DFT results

Hf1 Se2 Te2 Zr1 (P3m1), Bi-for-Te substitution (next to 3 Zr), 12.5% Bi substitution
functional: r2SCAN+D3(BJ)
lattice constant a: 3.851 Å
c-axis lattice parameter: 13.12 Å
mean distance between the dopant and its 3 nearest neighbours: 3.065 Å
volume change per atom: -0.341 %

TaSiC2 (P3m1), P substituting for C (site 1 of 6), 1 in 24
functional: r2SCAN
lattice constant a: 3.238 Å
c-axis lattice parameter: 16.45 Å
mean distance between the dopant and its 4 nearest neighbours: 2.190 Å
volume change per atom: 2.063 %

Au-Cu-Sn compound AuCuSn2 (P3m1), Bi-for-Sn substitution (site 2 of 6), 5.56% Bi substitution
functional: PBEsol
lattice constant a: 4.245 Å
c-axis lattice parameter: 15.76 Å
mean distance between the dopant and its 6 nearest neighbours: 2.850 Å
volume change per atom: 0.745 %

Bi1 Na6 Sb1 (P-6m2)
functional: PBE
lattice constant a: 5.425 Å
c-axis lattice parameter: 9.649 Å

B1 N2 Sb1 (P3m1)
functional: rev-vdW-DF2
lattice constant a: 2.857 Å

Na-In compound Na3In (I4/mmm)
functional: PBEsol
lattice constant a: 4.822 Å
c-axis lattice parameter: 9.796 Å
mass density: 2.680 g/cc
average nearest-neighbor distance: 3.410 Å
minimum distance between any two atoms: 3.410 Å

manganese dioxide (P4_2nm), Pb-for-Mn substitution, 1 out of 12
functional: PBE
lattice constant a: 4.495 Å
c-axis lattice parameter: 2.922 Å
mean distance between the dopant and its 6 nearest neighbours: 2.112 Å
volume change per atom: 4.438 %

WReO6 (tungsten rhenium oxide) (P4/mmm), Ta-for-W substitution, 1 out of 4
functional: PBEsol
lattice constant a: 5.374 Å
c-axis lattice parameter: 3.797 Å
mean distance between the dopant and its 6 nearest neighbours: 1.951 Å
volume change per atom: 0.948 %

Li3BiS3 (lithium bismuth sulfide) (R3c)
functional: PBEsol
lattice constant a: 10.75 Å
c-axis lattice parameter: 8.007 Å

Mo1 S1 Te1 (P6_3mc)
functional: PBE+D3(BJ)
lattice constant a: 3.314 Å
c-axis lattice parameter: 12.74 Å

boron oxide-I
functional: PBEsol
lattice constant a: 4.351 Å
c-axis lattice parameter: 8.340 Å
experimental value: a = 4.33, c = 8.32 Å (hexagonal)

InSe, Zn substituting for In in a sheet, 1 in 24
functional: r2SCAN
lattice constant a: 4.037 Å
vertical height h between the lowest and highest atoms: 5.364 Å
mean distance between the dopant and its 4 nearest neighbours: 2.530 Å
ΔA_atom/A_atom: 0.089 %